{"compound": "FrCdI3", "space_group": "C2/m", "system": "(001) surface, 18.2 Å film", "method": "hybrid DFT (HSE06)", "calculated bandgap energy [eV]": 4.02}
{"compound": "La2CuSbS5", "space_group": "Ima2", "system": "P substituting for Sb, 1 in 4", "method": "DFT (r2SCAN)", "ΔE_sub [eV]": 0.37}
{"compound": "Zr3Ti3GaSb2", "space_group": "P-62m, no. 189", "method": "DFT (LDA)", "N(E) within ~0.4 eV of EF [states/eV per atom]": 0.636}
{"compound": "CsAu2P", "space_group": "Cmcm", "system": "(010) surface, 21.6 Å film", "method": "HSE12s", "ionization potential [eV]": 3.50}
{"compound": "LaPtPdAl2", "space_group": "P4/nmm", "system": "neutral Pt vacancy, 30-atom cell, from the pure elements", "method": "hybrid DFT (HSE06)", "remark": "doubtful: it includes the strain energy of another functional's geometry", "defect formation energy [eV]": 3.53}
{"compound": "hcp magnesium", "space_group": "P6_3/mmc, no. 194", "system": "substitutional Ag impurity, substitution level 1/36", "method": "DFT (r2SCAN)", "remark": "doubtful: the k-mesh, or the interpolation on it, may be too coarse", "unit-cell edge length a [Å]": 3.171, "unit-cell edge length c [Å]": 5.068}
{"compound": "Au2In6Sn", "space_group": "P-3m1, no. 164", "system": "(10-10) slab, t_film = 12.1 Å", "method": "hybrid DFT (HSE06)", "remark": "doubtful: it includes the strain energy of another functional's geometry", "surface formation energy [J/m^2]": 0.58}
{"compound": "LaYbSe3", "space_group": "Cmcm, no. 63", "method": "DFT (PBEsol)", "electron band mass [m_e]": 0.55}
{"compound": "Li3Al2GaO6", "space_group": "Cm, no. 8", "method": "DFT (LDA)", "average volume per atom [A^3/atom]": 10.1}
{"compound": "Ag4Hg2Sn2SeS3Te4", "space_group": "Cm", "method": "DFT (PBEsol)", "density ρ [g/cc]": 6.370, "avg. NN distance rNN [Å]": 2.570, "unit-cell edge length a [Å]": 12.21, "unit-cell parameter b [Å]": 8.821, "unit-cell edge length c [Å]": 8.501, "lattice angle β of the conventional cell [deg]": 90.01}
{"compound": "SrLaIr4Ge4", "space_group": "P4/mmm", "method": "SG4", "N(E) within ~0.4 eV of EF [states/eV per atom]": 0.381}
{"compound": "KNaTl2Br4", "space_group": "P2/m", "system": "In substituting for Tl (site 1 of 2), 1 in 8", "method": "DFT (r2SCAN)", "unit-cell edge length a [Å]": 7.889, "unit-cell parameter b [Å]": 4.544, "unit-cell edge length c [Å]": 8.068, "mean dopant-site bond length (CN = 6) [Å]": 3.391, "ΔV/V (per-atom volumes) [%]": -0.083}
{"compound": "HfZrSSe3", "space_group": "Cm", "method": "r2SCAN+D3(BJ)", "formation energy from the elements [eV per atom]": -1.65}
{"compound": "orthorhombic rhodium germanide", "method": "WC", "N(E) within ~0.2 eV of EF [states/eV per atom]": 0.482}
{"compound": "clinopyroxene cobalt metagermanate", "system": "(001) slab, t_film = 4.9 Å", "method": "GAM", "net magnetic moment μ [Bohr magnetons per atom]": 0.60}
{"compound": "Nb5Ge2Sb", "space_group": "I4/mcm, no. 140", "system": "neutral H interstitial, supercell size: 32 atoms", "method": "DFT (LDA)", "N(E) within ~0.4 eV of EF [states/eV per atom]": 0.585}
{"compound": "Sc2AuGa3", "space_group": "P3m1, no. 156", "method": "DFT (LDA)", "N(E) within ~0.2 eV of EF [states/eV per atom]": 0.260}
{"compound": "RbAg3Te2", "space_group": "C2/m, no. 12", "system": "(110) slab, t_film = 4.3 Å", "method": "hybrid DFT (HSE06)", "calculated bandgap energy [eV]": 2.66}
{"compound": "Ge4SeTe3", "space_group": "P2/c, no. 13", "method": "HSEsol", "calculated Eg^dir [eV]": 0.755}
{"compound": "HfTaSi2C4", "space_group": "P3m1, no. 156", "system": "(11-20) slab, t_film = 4.9 Å", "method": "hybrid DFT (HSE06)", "calculated bandgap energy [eV]": 0.00}
{"compound": "Hf4CN", "space_group": "Cmmm, no. 65", "system": "substitutional W impurity at the Hf site (next to 2 C and 1 N), substitution level 1/16", "method": "DFT (PBEsol)", "N(E) within ~0.4 eV of EF [states/eV per atom]": 0.449}
{"compound": "CdHgZnTe3", "space_group": "P3m1, no. 156", "system": "(11-20) slab, t_film = 9.0 Å", "method": "DFT (PBEsol)", "surface formation energy [J/m^2]": 0.22}
{"compound": "ScAuIn", "space_group": "P-6m2, no. 187", "system": "(11-20) slab, t_film = 4.7 Å", "method": "DFT (LDA)", "remark": "doubtful: it includes the strain energy of another functional's geometry", "surface formation energy [J/m^2]": 1.39}
{"compound": "VCo4Al5", "space_group": "P4/mmm, no. 123", "system": "(110) slab, t_film = 5.9 Å", "method": "DFT (r2SCAN)", "remark": "doubtful", "surface formation energy [J/m^2]": 2.16}